Simulation summary

gaseous GeMeCl2, name: dichloro(methyl)germanium
functional: binary-encounter-Bethe (BEB) theory on Hartree-Fock orbitals with an ωB97M-V threshold
remark: not checked against measurements
total electron-impact ionization cross section at 70 eV: 12.2 Å²
total electron-impact ionization cross section at 100 eV: 11.7 Å²
total electron-impact ionization cross section at 200 eV: 8.93 Å²
total electron-impact ionization cross section at 500 eV: 5.09 Å²
total electron-impact ionization cross section at 1000 eV: 3.04 Å²

the aqueous equilibrium [Co(HO2)(H2O)5]²⁺ ⇌ [Co(O2)(H2O)5]⁺ + H⁺, ligand, in any protonation state: peroxide
functional: LC-ωPBE-D3(BJ)/SMD//B3LYP-D4 with no outer waters and a literature proton hydration energy
remark: the same calculation in ωB97M-V/SMD missed its lab check; the method's mean absolute error on like measurements is 4.1 log units; a ligand is largely a radical, so the oxidation state is only formal
pKa at 25 °C: -2.0

free pair of neutral zirconium and gold atoms, pair energy minus the sum of the isolated-atom energies, lowest state found
functional: scalar-relativistic ωB97M-V
remark: not checked against measurements
interaction energy (1.4 Å apart): 40.75 eV
interaction energy (1.5 Å apart): 25.83 eV
interaction energy (1.6 Å apart): 16.18 eV
interaction energy (1.8 Å apart): 5.665 eV
interaction energy (2 Å apart): 0.895 eV
interaction energy (2.2 Å apart): -1.239 eV

gaseous Sn(allyl)Me3⁻, doublet, anion of: (allyl)trimethyltin
functional: ωB97X-D3(BJ)
remark: the ion is at best metastable
lowest Hirshfeld spin population on one methyl ligand: 0.01
highest Hirshfeld spin population on one methyl ligand: 0.21

(2×1) Si(001) with H termination everywhere else, band of the bend of SiH bonded to Ge and two Si (2 modes per cell) at the reacting site after the step SiH4(g) → SiH3* + H* (at the two atoms of one dimer (bare Si and bare Ge)), lateral cell size 2.4 nm²
functional: r2SCAN+rVV10
remark: the product may have lower forms
harmonic wavenumber (intensity-weighted mean): 622 cm-1
harmonic wavenumber with D in place of H: 461 cm-1

4H-SiC (P63mc) doped with aluminum to 1.0×10²¹ cm⁻³ (2.08% of the silicon sites), dopants: neutral and periodic, site: hexagonal, neighbors: 4 C, lattice: undoped r2SCAN, site symmetry: 3m, SOC: off
functional: TASK on r2SCAN geometries
remark: the same calculation in HSE06 missed its lab check; another form is close in energy, and other methods may prefer it
computed change in the band gap on doping (between the host-like band edges): -0.004 eV

wurtzite AlN [P63mc], Ga on Al's site, in its lowest form at each charge
functional: r²SCAN
remark: not checked against measurements
lowest principal value of the elastic dipole (positive if it expands the crystal) (charge 0): 2.2 eV
middle principal value of the elastic dipole (positive if it expands the crystal) (charge 0): 2.2 eV
highest principal value of the elastic dipole (positive if it expands the crystal) (charge 0): 3.1 eV

Os [P63/mmc], free-standing [2-1-10] nanowire (d = 0.63 nm), 6 atoms per unit cell
functional: r²SCAN
mean change in bond length on relaxing from the ideal cut: -3.7 %
largest distance between nuclei across the wire: 4.6 Å

gaseous MnI(CO)4⁺, sextet, cation of: tetracarbonyliodomanganese
functional: ωB97X-D3(BJ)
remark: a ground state's spin is unsure
zero-point energy: 0.768 eV

substitutional Mn at the Ir site of the Σ5 (310)[001] symmetric tilt grain boundary in CsCl-type IrAl, solute concentration at the boundary of 1 atom/0.85 nm²
functional: RPBE
remark: not checked against measurements
Rice-Wang change in the work of separation per solute atom (negative if embrittling) (solute at its most stable site on either fracture surface): -0.52 eV

clean TiN(100), reaction C6H9* + H2 → hexyne + H* at a full inhibitor layer of 3-hexyne (bound by hexyne → C6H9* + ½ H2; 2.8 per nm²), 1.78 nm² supercell, gas pressure 10 Pa
functional: transition-state theory on r2SCAN+rVV10
remark: this method missed its lab check on layers' densities and losses
log10 of the rate constant of desorption of the gaseous product in s⁻¹ (250 °C): 11.4
log10 of the reaction probability per collision (250 °C): -7.2

gaseous Si(NH2)(OMe), name: amido(methoxo)silicon
functional: ωB97M-V without VV10//ωB97X-D3(BJ)
dipole moment: 0.64 D

bare W(110) slab, Mo(CO)6 adsorbed on a full inhibitor layer of hexafluoroacetylacetone (enol) (bound by Hhfac → C5HO2F6* + ½ H2; 2.0 per nm²), 1.48 nm² supercell, gas pressure 10 Pa
functional: transition-state theory on rev-vdW-DF2//r2SCAN+rVV10
remark: not checked against measurements; with estimated vibrations
log10 of the equilibrium fractional coverage by the intact molecule, ignoring reactions (250 °C): -10.3

otherwise H-terminated Ge(110), band of the bend of H bonded to Ge and Si (the lower in wavenumber of 2 such; one mode per cell) at the reacting site after the step SiH3* → SiH* + H2(g) (at two bonded surface atoms (Ge-SiH3 and Ge-H)), lateral cell size 1.4 nm²
functional: r2SCAN+rVV10
remark: the product may have lower forms
harmonic wavenumber: 690 cm-1
harmonic wavenumber with D in place of H: 499 cm-1

the gas-phase reaction La(NEtMe)3 → LaH(NEtMe)2 + MeN=CHMe
functional: transition-state theory on PBE0-D3(BJ)
remark: not checked against measurements; the saddle lies below the separated products
log10 of the high-pressure rate constant in s⁻¹ (200 °C): 0.3
log10 of the high-pressure rate constant in s⁻¹ (300 °C): 3.8
log10 of the high-pressure rate constant in s⁻¹ (400 °C): 5.5

F2 adsorbed on amorphous SiO2 with 4.1 OH per nm², coverage 0.69 per nm², reacted: split into F (on Si) and OHF (with OH from the surface, unbound), 1 F-F bond opened
functional: HSE06-D3//r2SCAN+rVV10
remark: the same calculation in r2SCAN+rVV10 missed its lab check; one small patch, and a learned potential made the glass; the surface is metastable, as it has a lower form; other products may be lower
reactive adsorption energy from the gas (negative if exothermic): -1.95 eV